First-principles data

With r2SCAN+rVV10//rev-vdW-DF2, we obtain for the dissociation of adsorbed CCHCHCHCHC into adsorbed CCHCHCHCC and H on N-precovered Ir(111) (3.9 N atoms per nm²) (supercell area of 1.03 nm²) (remark: the same calculation in rev-vdW-DF2 missed its lab check on clean surfaces' barriers) a reverse barrier height, Eb,rev, from products at infinite separation on the surface of 1.27 eV and a TS energy shift, covered minus clean surface, gas-referenced of 1.15 eV.

With r2SCAN+rVV10//rev-vdW-DF2, we obtain for the reaction SiH3Cl* → SiH3* + Cl* on Si-terminated CoSi2(111) precovered with 5.4 Co per nm² (1.12 nm² cell) (remark: the same calculation in rev-vdW-DF2 missed its lab check on clean surfaces' barriers; may include the slab's own magnetism; the barrier may be too low, as DFT didn't follow the whole path) a reverse barrier height, Eb,rev, from products at infinite separation on the surface of 1.05 eV.

With optB88-vdW//rev-vdW-DF2, we obtain for the reaction HCOOH* → CHOH* + O* on Mo(321) precovered with 9.0 CO per nm² (1.11 nm² cell) (remark: the same calculation in rev-vdW-DF2 missed its lab check on clean surfaces' barriers; the layer rearranges into a higher form than its reference, and a lower one may exist; the layer has a lower arrangement that the search missed; the barrier may be too high, as the path starts above the reactants' lowest state; the search may have missed a lower arrangement of the layer) a reverse barrier height, Eb,rev, from products at infinite separation on the surface of 1.02 eV.

With RPBE//rev-vdW-DF2, we obtain for the reaction SiH₃CH₃* → SiH₂CH₃* + H* on Si-terminated tetragonal MoSi₂(112) precovered with 1.8 C₆H₆ per nm² (supercell area of 1.65 nm²) (remark: an adsorbed state may be short-lived) a reverse barrier height, Eb,rev, from products at infinite separation on the surface of 1.23 eV.